Relaxed structures from a DFT study of interstitial In near the interface of amorphous HfO2 on amorphous In3GaZn2O8

They can include metastable forms and reference structures, such as a clean host or a free molecule. Learned potentials proposed many of the starting structures, and made any amorphous part.

A periodic cell (Ga10Hf40In31O160Zn20, charge +2, net moment 1 μB), relaxed in HSE06:
261
Lattice="11 0 0 0 11 0 0 0 26.6804" pbc="T T T"
O 5.221 3.349 0.014
O 4.341 5.849 0.328
In 1.711 9.245 0.256
O 5.05 10.981 0.503
Ga 0.812 4.079 0.738
O 3.475 8.315 0.72
In 9.626 1.823 0.936
O 10.467 5.377 0.891
Zn 4.991 1.79 1.124
O 0.444 7.742 1.091
O 7.038 5.372 1.397
Zn 6.907 7.436 1.416
O 7.406 9.68 1.467
O 8.873 7.379 1.583
In 9.591 9.412 1.773
In 1.853 0.923 1.942
O 0.582 2.588 1.902
O 1.929 5.079 1.926
O 0.669 10.186 1.879
Zn 5.753 4.106 2.04
In 4.803 9.531 1.978
In 3.619 6.559 2.099
Zn 7.188 0.408 2.322
In 8.873 5.255 2.329
O 6.416 2.268 2.427
Ga 0.715 6.443 2.4
O 9.227 0.411 2.451
O 3.514 2.107 2.467
O 5.357 7.642 2.738
O 9.155 3.201 2.754
O 3.057 10.396 2.953
Zn 3.007 3.822 3.213
O 4.6 5.019 3.332
O 2.081 7.342 3.313
O 10.476 5.941 3.641
O 5.692 10.703 3.559
In 1.471 9.238 3.694
Zn 4.129 0.833 3.904
Zn 7.663 2.505 3.862
O 10.229 9.097 3.892
In 10.967 3.316 3.975
O 7.906 5.612 4.235
O 0.621 1.241 4.318
In 9.874 0.118 4.49
In 5.752 6.527 4.549
In 9.189 7.378 4.597
O 1.797 4.001 4.676
O 7.92 0.663 4.818
O 7.234 8.069 4.841
In 6.546 9.886 5.288
O 3.429 1.248 5.604
O 7.011 3.099 5.612
O 9.763 3.639 5.649
O 3.79 6.931 5.667
Ga 8.066 4.631 5.827
O 1.758 9.38 5.782
In 2.519 5.304 6.081
In 1.464 0.896 6.241
O 6.297 5.52 6.272
O 4.71 9.677 6.422
O 9.865 7.752 6.524
Ga 3.274 8.481 6.511
O 10.49 10.989 6.554
Zn 5.438 3.595 6.739
In 7.596 1.394 6.758
Zn 0.129 9.139 6.932
Ga 4.259 0.381 7.018
O 7.423 10.344 7.149
O 3.732 4.209 7.314
O 5.587 1.585 7.435
O 0.989 5.432 7.454
In 10.604 3.878 7.592
O 8.74 5.124 7.565
O 0.705 2.102 7.912
Ga 9.127 6.9 7.92
O 2.699 0.212 7.981
Zn 6.164 6.165 8.016
O 8.88 2.215 8.105
O 2.711 8.08 8.24
In 10.146 0.579 8.656
O 6.173 4.169 8.677
O 7.521 7.477 8.693
Zn 1.418 6.655 8.921
O 0.247 9.715 8.884
In 6.976 9.56 8.992
Zn 2.122 1.859 9.187
In 4.154 4.471 9.325
O 10.383 6.949 9.279
Zn 5.509 1.511 9.414
In 8.007 3.674 9.405
In 2.363 9.712 9.526
O 5.223 10.605 9.569
O 5.178 6.448 9.703
O 3.875 2.474 9.838
O 10.005 4.18 9.85
O 8.824 10.182 9.833
O 2.627 5.612 10.219
Ga 10.414 8.739 10.296
O 7.086 2.106 10.493
O 1.962 0.42 10.644
O 10.058 1.34 10.67
O 1.295 7.975 10.709
Ga 9.814 5.867 10.785
In 6.933 6.981 10.857
In 3.74 7.217 11.014
O 1.561 2.978 11.149
O 6.529 8.971 11.056
O 7.98 5.186 11.246
O 9.117 7.595 11.283
O 3.516 9.207 11.393
In 8.318 0.516 11.476
Ga 5.14 10.134 11.476
In 10.566 3.081 11.698
In 3.186 1.756 11.796
Zn 0.481 0.36 11.863
O 5.101 0.956 12.09
In 2.054 4.742 12.07
O 10.773 9.588 12.073
In 6.109 2.828 12.229
O 4.164 3.929 12.2
O 10.872 5.202 12.185
O 5.372 6.794 12.452
In 1.398 8.297 12.775
O 2.765 6.484 13.082
In 9.179 8.57 13.137
O 8.022 10.24 13.11
O 10.748 1.573 13.2
O 7.596 1.75 13.155
Ga 4.699 5.316 13.34
Zn 7.956 5.294 13.268
O 2.5 0.891 13.547
O 5.288 9.913 13.556
O 6.322 4.334 13.682
O 10.799 7.41 13.847
O 1.296 3.893 13.935
O 7.755 7.23 13.93
Zn 5.963 8.096 13.862
Hf 6.59 0.383 14.302
Zn 3.485 10.373 14.325
O 9.28 4.533 14.412
Hf 0.063 5.506 14.44
O 2.333 8.732 14.599
Zn 9.797 0.798 14.79
Hf 1.238 1.983 14.751
O 5.257 1.952 15.045
O 4.342 5.352 15.138
O 0.535 10.983 15.432
O 8.204 0.205 15.528
Hf 3.212 7.09 15.493
O 5.022 8.051 15.599
O 10.508 2.46 15.712
Zn 8.357 6.75 15.703
Hf 5.854 3.87 15.762
O 1.551 5.946 15.844
O 2.523 2.42 16.235
O 5.911 10.827 16.247
O 7.52 2.722 16.329
O 10.058 5.94 16.267
O 3.169 10.741 16.264
O 7.05 5.38 16.379
Hf 9.249 3.843 16.469
Hf 1.414 9.787 16.732
Hf 4.405 1.235 16.853
O 7.699 7.985 17.029
Hf 5.857 8.967 17.218
O 4.783 3.386 17.336
O 2.588 7.902 17.286
Hf 7.83 0.893 17.388
O 10.856 8.298 17.389
O 0.168 4.135 17.612
Hf 0.667 6.403 17.684
O 9.533 10.697 17.748
Hf 2.034 3.331 17.933
O 8.659 4.656 18.229
O 9.28 2.105 18.25
O 5.987 1.273 18.37
Hf 7.097 6.014 18.368
O 5.351 7.392 18.395
Hf 9.1 8.817 18.376
O 4.54 9.904 18.535
O 7.263 10.014 18.537
O 1.342 10.703 18.493
O 3.409 1.916 18.678
O 2.222 5.199 18.705
O 0.936 2.149 19.137
Hf 10.531 0.59 19.281
O 6.002 4.827 19.352
Hf 3.68 8.161 19.435
Hf 5.286 3 19.489
Hf 10.085 3.696 19.459
O 10.719 5.902 19.509
O 8.369 7.188 19.484
O 1.565 7.734 19.749
O 10.063 9.478 20.029
Hf 2.551 0.707 20.118
Hf 5.927 10.707 20.053
O 6.876 2.477 20.53
O 4.558 1.057 20.74
O 9.874 1.964 20.717
O 8.749 4.524 20.734
Hf 1.575 5.8 20.658
O 3.671 6.562 20.674
O 2.763 9.736 20.751
O 5.109 9.029 20.912
O 0.686 0.2 21.019
O 0.528 4.014 21.03
O 4.338 3.7 21.182
Hf 9.334 6.362 21.155
Hf 0.757 9.086 21.211
O 7.376 10.663 21.368
O 2.34 1.949 21.735
O 0.151 6.987 21.879
Hf 7.523 3.529 22.023
Hf 0.358 2.168 22.106
O 8.07 7.625 22.083
Hf 4.418 5.499 22.272
O 6.435 5.238 22.389
O 2.286 5.639 22.549
Hf 3.934 9.149 22.614
Hf 8.263 9.538 22.645
Hf 4.192 2.168 22.69
O 2.004 8.557 22.822
O 10.277 9.404 22.797
O 4.225 0.048 23.121
O 8.872 5.378 23.075
O 6.232 2.379 23.263
O 8.949 2.635 23.265
O 4.845 7.392 23.277
O 0.634 0.696 23.727
O 4.08 4.052 23.681
O 0.468 3.273 23.823
Hf 7.269 6.623 23.789
Hf 1.369 6.873 23.837
O 7.317 8.677 24.238
O 8.66 10.923 24.215
Hf 9.746 4.219 24.546
Hf 7.589 1.69 24.648
O 3.261 1.841 24.598
Hf 10.542 10.261 24.69
O 3.746 9.205 24.835
O 6.153 0.22 24.932
O 10.942 5.925 24.905
O 5.762 5.816 24.991
O 2.832 6.305 25.043
O 0.607 8.514 25.231
Hf 4.141 0.111 25.263
Hf 1.2 1.909 25.275
O 8.042 3.508 25.456
O 8.414 6.259 25.476
Hf 3.853 4.386 25.646
Hf 4.511 7.418 25.597
Hf 7.308 9.911 26.067
O 10.874 0.576 26.194
O 10.597 3.115 26.19
O 9.312 9.162 26.209
O 2.161 3.537 26.276
Zn 6.878 4.801 26.251
Hf 10.037 7.12 26.365
O 2.392 0.302 26.511
O 6.077 8.307 26.515
O 7.981 0.958 26.587

A periodic cell (Ga10Hf40In31O160Zn20, charge +2, net moment 1 μB), relaxed in HSE06:
261
Lattice="11 0 0 0 11 0 0 0 26.6804" pbc="T T T"
O 4.351 5.79 0.324
In 1.713 9.237 0.255
O 5.043 0.022 0.522
Ga 0.825 4.071 0.743
O 3.474 8.292 0.716
In 9.641 1.813 0.934
O 10.493 5.38 0.896
Zn 5.025 1.872 1.101
O 0.427 7.76 1.111
O 7.024 5.327 1.413
Zn 6.904 7.408 1.406
O 7.414 9.662 1.464
O 8.862 7.36 1.578
In 9.599 9.402 1.771
In 1.889 0.925 1.914
O 0.602 2.581 1.91
O 1.939 5.078 1.932
O 0.681 10.199 1.882
In 4.822 9.53 1.955
In 3.632 6.543 2.084
Zn 7.189 0.412 2.266
In 8.889 5.256 2.316
Zn 5.881 4.138 2.354
Ga 0.723 6.446 2.404
O 9.223 0.407 2.455
O 3.542 2.128 2.452
O 6.427 2.292 2.453
O 9.171 3.2 2.746
O 5.36 7.636 2.735
O 3.078 10.399 2.941
Zn 2.994 3.818 3.214
O 2.097 7.342 3.307
O 4.577 5.041 3.416
O 5.716 10.714 3.54
O 10.481 5.942 3.642
In 1.49 9.242 3.682
Zn 4.149 0.837 3.887
Zn 7.731 2.456 3.878
O 10.236 9.088 3.884
In 10.975 3.31 3.976
O 7.896 5.613 4.218
O 0.623 1.244 4.327
In 9.89 0.103 4.489
In 5.73 6.582 4.589
In 9.189 7.375 4.593
O 1.797 4.003 4.685
O 7.944 0.665 4.837
O 7.24 8.082 4.858
In 6.557 9.908 5.281
O 3.438 1.252 5.587
O 7.01 3.101 5.599
O 9.757 3.638 5.639
O 3.79 6.951 5.682
Ga 8.062 4.636 5.814
O 1.76 9.391 5.774
In 2.523 5.312 6.079
In 1.472 0.898 6.239
O 6.303 5.529 6.273
O 4.716 9.689 6.412
O 9.868 7.755 6.519
Ga 3.273 8.504 6.516
O 10.495 10.989 6.557
Zn 5.441 3.602 6.733
In 7.598 1.406 6.768
Zn 0.133 9.14 6.931
Ga 4.265 0.394 7.007
O 7.42 10.356 7.154
O 3.738 4.221 7.313
O 5.588 1.598 7.435
O 0.991 5.437 7.45
In 10.604 3.883 7.583
O 8.743 5.128 7.555
O 0.709 2.109 7.907
Ga 9.13 6.903 7.915
O 2.707 0.219 7.974
Zn 6.173 6.165 8.022
O 8.889 2.224 8.107
O 2.709 8.091 8.24
In 10.153 0.584 8.653
O 6.177 4.173 8.676
O 7.526 7.481 8.694
Zn 1.418 6.661 8.919
O 0.252 9.72 8.883
In 6.979 9.563 8.993
Zn 2.123 1.868 9.185
In 4.157 4.477 9.325
O 10.384 6.957 9.276
Zn 5.509 1.515 9.414
In 8.011 3.679 9.408
In 2.365 9.721 9.527
O 5.227 10.609 9.57
O 5.179 6.453 9.704
O 3.876 2.48 9.836
O 10.007 4.188 9.848
O 8.83 10.184 9.833
O 2.627 5.616 10.216
Ga 10.41 8.748 10.293
O 7.089 2.108 10.491
O 1.963 0.428 10.64
O 10.061 1.345 10.666
O 1.299 7.979 10.709
Ga 9.816 5.873 10.783
In 6.933 6.986 10.859
In 3.738 7.222 11.012
O 1.561 2.983 11.146
O 6.532 8.975 11.057
O 7.98 5.19 11.246
O 9.117 7.599 11.282
O 3.52 9.214 11.389
In 8.323 0.521 11.477
Ga 5.143 10.139 11.475
In 10.568 3.086 11.697
In 3.187 1.762 11.795
Zn 0.483 0.364 11.863
O 5.101 0.961 12.089
In 2.054 4.746 12.069
O 10.772 9.593 12.07
In 6.111 2.832 12.226
O 4.164 3.932 12.197
O 10.873 5.208 12.183
O 5.37 6.798 12.451
In 1.394 8.299 12.774
O 2.764 6.487 13.083
In 9.177 8.573 13.136
O 8.024 10.245 13.109
O 10.743 1.576 13.196
O 7.595 1.754 13.155
Ga 4.697 5.319 13.339
Zn 7.955 5.297 13.268
O 2.496 0.892 13.542
O 5.287 9.917 13.554
O 6.32 4.338 13.679
O 10.796 7.412 13.847
O 1.293 3.893 13.931
O 7.752 7.232 13.928
Zn 5.96 8.099 13.863
Hf 6.587 0.387 14.302
Zn 3.481 10.374 14.323
O 9.279 4.531 14.408
Hf 0.059 5.507 14.437
O 2.331 8.733 14.595
Hf 1.234 1.983 14.749
Zn 9.793 0.798 14.788
O 5.253 1.953 15.041
O 4.338 5.354 15.136
O 0.531 10.983 15.427
O 8.2 0.207 15.527
Hf 3.207 7.091 15.49
O 5.016 8.053 15.597
O 10.504 2.46 15.71
Zn 8.352 6.753 15.703
Hf 5.852 3.871 15.76
O 1.546 5.947 15.841
O 2.518 2.423 16.232
O 5.907 10.828 16.244
O 7.516 2.723 16.326
O 10.052 5.941 16.264
O 3.163 10.743 16.261
O 7.045 5.382 16.377
Hf 9.245 3.844 16.468
Hf 1.409 9.787 16.73
Hf 4.401 1.237 16.851
O 7.694 7.987 17.028
Hf 5.852 8.969 17.218
O 4.782 3.386 17.333
O 2.58 7.905 17.281
Hf 7.825 0.894 17.387
O 10.85 8.299 17.386
O 0.159 4.135 17.61
Hf 0.661 6.405 17.681
O 9.526 10.698 17.747
Hf 2.025 3.33 17.933
O 8.654 4.657 18.227
O 9.272 2.106 18.252
O 5.982 1.272 18.366
Hf 7.092 6.016 18.368
O 5.346 7.393 18.394
Hf 9.095 8.818 18.377
O 4.535 9.905 18.534
O 7.258 10.015 18.538
O 1.334 10.704 18.49
O 3.403 1.915 18.673
O 2.213 5.199 18.7
O 0.927 2.149 19.136
Hf 10.522 0.591 19.282
O 6 4.827 19.353
Hf 3.673 8.164 19.436
Hf 5.284 2.999 19.485
Hf 10.078 3.698 19.459
O 10.712 5.904 19.506
O 8.361 7.191 19.487
O 1.559 7.736 19.749
O 10.06 9.479 20.026
Hf 2.543 0.705 20.112
Hf 5.921 10.705 20.055
O 6.869 2.466 20.53
O 4.55 1.053 20.735
O 9.865 1.967 20.722
O 8.739 4.523 20.732
Hf 1.568 5.801 20.654
O 3.668 6.557 20.659
O 2.755 9.736 20.751
O 5.1 9.027 20.914
O 0.679 0.2 21.017
O 0.522 4.017 21.028
O 4.33 3.696 21.167
Hf 9.327 6.36 21.157
Hf 0.75 9.086 21.212
O 7.366 10.652 21.375
O 2.332 1.948 21.726
O 0.144 6.991 21.877
Hf 7.522 3.515 22.025
Hf 0.354 2.168 22.105
O 8.067 7.618 22.095
Hf 4.421 5.499 22.253
O 6.436 5.225 22.397
O 2.287 5.65 22.542
Hf 3.928 9.151 22.621
Hf 4.185 2.165 22.679
Hf 8.246 9.531 22.662
O 1.995 8.568 22.829
O 10.26 9.404 22.799
O 4.23 0.049 23.122
O 8.879 5.366 23.074
O 6.222 2.374 23.264
O 8.927 2.629 23.287
O 4.822 7.384 23.279
O 4.058 4.055 23.65
O 0.618 0.692 23.72
O 0.456 3.27 23.824
Hf 7.285 6.598 23.807
Hf 1.368 6.874 23.835
O 8.644 10.918 24.238
O 7.312 8.655 24.256
O 3.232 1.834 24.572
Hf 9.733 4.222 24.563
Hf 7.562 1.699 24.673
Hf 10.534 10.257 24.69
O 3.763 9.209 24.844
O 6.153 0.199 24.936
O 10.952 5.918 24.907
O 5.774 5.812 24.996
O 2.825 6.309 25.048
O 0.604 8.51 25.235
Hf 4.144 0.123 25.268
Hf 1.19 1.906 25.265
O 8.05 3.505 25.487
O 8.437 6.242 25.478
Hf 3.849 4.349 25.616
Hf 4.509 7.398 25.587
Hf 7.31 9.895 26.065
O 10.867 0.574 26.192
O 10.605 3.115 26.2
O 9.315 9.154 26.213
O 2.171 3.509 26.289
Zn 6.772 4.691 26.291
O 5.261 3.218 26.443
Hf 10.043 7.112 26.361
O 2.387 0.292 26.502
O 6.059 8.308 26.533
O 7.965 0.953 26.617

A periodic cell (Ga10Hf40In31O160Zn20, net moment 1 μB), relaxed in HSE06:
261
Lattice="11 0 0 0 11 0 0 0 26.6804" pbc="T T T"
O 4.336 5.77 0.309
In 1.706 9.235 0.275
O 5.031 0.019 0.512
Ga 0.811 4.071 0.744
O 3.473 8.282 0.697
In 9.628 1.817 0.949
O 10.473 5.374 0.883
Zn 5.029 1.882 1.081
O 0.421 7.746 1.101
O 7 5.321 1.411
Zn 6.893 7.41 1.409
O 7.412 9.657 1.454
O 8.853 7.357 1.551
In 9.598 9.398 1.793
In 1.858 0.929 1.931
O 0.57 2.582 1.895
O 1.919 5.067 1.949
O 0.677 10.188 1.895
In 4.809 9.525 1.951
In 3.633 6.522 2.076
Zn 7.191 0.401 2.28
In 8.873 5.274 2.316
O 3.52 2.154 2.399
Zn 5.904 4.136 2.419
Ga 0.724 6.456 2.415
O 9.211 0.406 2.472
O 6.405 2.281 2.471
O 9.136 3.212 2.74
O 5.351 7.631 2.73
O 3.073 10.403 2.932
Zn 2.977 3.81 3.256
O 2.11 7.356 3.278
O 4.56 5.036 3.421
O 5.725 10.707 3.529
O 10.481 5.933 3.65
Zn 4.18 0.868 3.81
In 1.514 9.244 3.752
Zn 7.732 2.429 3.909
O 10.239 9.085 3.891
In 10.924 3.377 3.993
O 7.88 5.633 4.2
O 0.579 1.306 4.316
In 9.893 0.1 4.534
In 5.703 6.593 4.612
O 1.783 3.972 4.738
In 9.195 7.381 4.654
O 7.947 0.666 4.889
O 7.227 8.083 4.869
In 6.562 9.918 5.297
O 3.39 1.36 5.449
O 6.995 3.087 5.607
O 9.718 3.651 5.665
O 3.785 6.893 5.736
Ga 8.025 4.652 5.803
O 1.806 9.223 5.831
In 1.419 1.226 6.246
In 2.504 5.263 6.172
O 6.26 5.503 6.26
O 4.671 9.723 6.346
O 9.866 7.918 6.54
O 10.561 0.068 6.59
Ga 3.329 8.442 6.593
Zn 5.425 3.59 6.738
Ga 4.18 0.448 6.831
In 7.559 1.419 6.85
Zn 0.219 9.221 6.975
O 7.406 10.355 7.161
O 5.517 1.55 7.408
O 3.72 4.158 7.382
O 8.722 5.326 7.434
O 0.945 5.455 7.494
In 10.428 3.97 7.687
O 2.654 0.423 7.848
Ga 9.11 7.059 7.924
O 0.667 2.259 7.97
O 8.895 2.268 8.133
Zn 6.419 6.072 8.05
O 2.91 8.09 8.419
O 6.284 4.1 8.598
In 10.184 0.578 8.681
O 7.516 7.593 8.73
O 0.47 9.753 8.898
Zn 1.356 6.63 8.982
In 7.017 9.743 9.061
Zn 2.059 2.072 9.279
O 10.347 6.953 9.279
Zn 5.295 1.251 9.395
In 4.313 4.449 9.367
In 2.554 9.979 9.421
O 4.713 10.362 9.603
In 7.836 3.275 9.708
O 5.299 6.401 9.683
O 7.13 0.826 9.833
O 9.08 9.974 9.786
O 3.908 2.483 9.861
O 9.831 4.179 9.887
O 2.722 5.605 10.175
Ga 10.533 8.736 10.297
In 3.714 7.412 10.515
O 2.04 0.539 10.676
O 10.043 1.319 10.683
O 1.276 7.801 10.726
Ga 9.748 5.899 10.807
In 6.946 7.112 10.91
O 6.494 9.113 11.042
O 1.56 3.064 11.116
O 9.175 7.669 11.322
In 8.367 0.271 11.435
O 7.977 5.383 11.358
Ga 5.011 10.145 11.548
O 3.405 9.122 11.613
In 10.565 3.101 11.685
Zn 0.552 0.381 11.867
In 3.258 1.905 11.866
In 6.367 2.87 11.981
In 2.067 4.857 12.044
O 5.154 0.997 12.065
O 10.899 9.602 12.1
O 4.069 3.987 12.215
O 10.877 5.217 12.168
O 5.269 6.856 12.431
In 1.518 8.316 12.758
O 7.668 1.652 13.042
O 10.787 1.601 13.185
In 9.278 8.548 13.188
O 8.06 10.156 13.156
Ga 4.815 5.29 13.272
Zn 7.991 5.327 13.305
O 2.443 6.453 13.413
O 2.545 0.933 13.558
O 6.373 4.271 13.645
O 5.28 9.938 13.568
O 1.307 3.875 13.913
O 10.857 7.461 13.926
Zn 5.934 8.088 13.864
O 7.747 7.259 13.954
Hf 6.596 0.413 14.247
Zn 3.48 10.386 14.349
O 9.355 4.583 14.417
Hf 0.177 5.552 14.436
Zn 9.802 0.822 14.74
Hf 1.25 2.01 14.739
O 2.317 8.785 14.696
O 5.288 1.952 15.041
O 4.406 5.356 15.072
Hf 3.184 7.025 15.429
O 0.53 10.992 15.412
O 8.203 0.261 15.495
O 4.982 8.047 15.597
O 10.517 2.461 15.721
Hf 5.889 3.877 15.715
Zn 8.41 6.769 15.697
O 1.601 5.842 15.964
O 2.539 2.456 16.228
O 5.925 10.826 16.233
O 7.559 2.749 16.312
O 10.107 5.971 16.28
O 3.172 10.785 16.285
Hf 9.287 3.881 16.442
O 7.078 5.393 16.354
Hf 1.428 9.776 16.671
Hf 4.426 1.265 16.832
O 7.689 7.987 17.021
Hf 5.84 8.968 17.189
O 4.832 3.398 17.313
O 2.563 7.874 17.301
Hf 7.831 0.904 17.358
O 10.846 8.318 17.386
O 0.145 4.121 17.641
Hf 0.688 6.447 17.714
O 9.519 10.695 17.725
Hf 2.012 3.341 17.925
O 8.652 4.651 18.222
O 9.271 2.085 18.276
Hf 7.096 6.015 18.341
O 5.99 1.277 18.356
O 5.343 7.391 18.384
Hf 9.085 8.822 18.361
O 4.532 9.895 18.527
O 7.256 10.014 18.532
O 1.338 10.693 18.472
O 3.414 1.945 18.666
O 2.22 5.178 18.749
O 0.937 2.132 19.135
Hf 10.528 0.577 19.26
O 6.002 4.841 19.352
Hf 3.653 8.151 19.389
Hf 5.288 3.01 19.462
Hf 10.063 3.683 19.457
O 10.705 5.893 19.52
O 8.36 7.185 19.475
O 1.529 7.716 19.735
O 10.05 9.478 20.019
Hf 5.923 10.696 20.037
Hf 2.543 0.695 20.071
O 6.864 2.474 20.527
O 4.548 1.044 20.717
O 9.871 1.946 20.726
O 8.731 4.516 20.734
Hf 1.554 5.785 20.663
O 3.653 6.577 20.665
O 2.752 9.716 20.725
O 5.107 9.029 20.907
O 0.688 0.186 21.004
O 0.513 4.003 21.034
Hf 9.318 6.356 21.145
O 4.328 3.697 21.153
Hf 0.745 9.082 21.197
O 7.361 10.656 21.372
O 2.334 1.936 21.701
O 0.131 6.988 21.885
Hf 7.51 3.516 22.025
Hf 0.362 2.152 22.091
O 8.063 7.62 22.087
Hf 4.413 5.499 22.237
O 6.426 5.227 22.391
O 2.28 5.647 22.545
Hf 3.929 9.145 22.594
Hf 4.176 2.156 22.657
Hf 8.243 9.534 22.653
O 1.991 8.566 22.814
O 10.256 9.407 22.793
O 4.219 0.043 23.108
O 8.866 5.363 23.069
O 6.208 2.37 23.256
O 8.907 2.627 23.289
O 4.821 7.379 23.269
O 4.047 4.051 23.631
O 0.614 0.685 23.718
O 0.443 3.259 23.813
Hf 7.276 6.6 23.801
Hf 1.357 6.88 23.83
O 7.308 8.657 24.245
O 8.636 10.92 24.234
O 3.219 1.832 24.556
Hf 9.725 4.217 24.557
Hf 7.546 1.701 24.674
Hf 10.526 10.253 24.691
O 3.767 9.205 24.827
O 6.144 0.194 24.929
O 10.943 5.917 24.897
O 5.767 5.808 24.989
O 2.817 6.31 25.036
O 0.603 8.511 25.232
Hf 4.131 0.118 25.258
Hf 1.177 1.901 25.265
O 8.037 3.512 25.482
O 8.427 6.247 25.466
Hf 3.84 4.336 25.597
Hf 4.5 7.394 25.578
Hf 7.306 9.893 26.061
O 10.852 0.571 26.189
O 10.591 3.11 26.187
O 9.309 9.153 26.204
O 2.154 3.518 26.275
Zn 6.75 4.683 26.295
O 5.261 3.187 26.381
Hf 10.033 7.112 26.356
O 2.374 0.289 26.49
O 6.058 8.299 26.519
O 7.956 0.956 26.614
